DFT results

MoCl* → Mo* + Cl* on Si-precovered Mo(321) (16.2 Si/nm²), surface cell area 1.11 nm²
functional: harmonic transition-state theory on r2SCAN+rVV10//rev-vdW-DF2
remark: the same calculation in rev-vdW-DF2 missed its lab check on clean surfaces' barriers; the surface itself rearranges
base-10 logarithm of the forward reaction rate constant in s⁻¹ at 200 °C: 4.6
base-10 logarithm of the forward reaction rate constant in s⁻¹ at 300 °C: 5.9
base-10 logarithm of the forward reaction rate constant in s⁻¹ at 400 °C: 6.9